Simulation summary

rev-vdW-DF2 run on the reaction CH3C(O)O* → CH2C(O)O* + H* on Ru(10-15) (remark: this method missed its lab check) finished: transition-state energy relative to the adsorbed reactant = 0.95 eV